Calculated properties

1. Ti-terminated PbTiO3(100)–Sn(100) interface: r2SCAN+rVV10 interface spacing 2.57 Å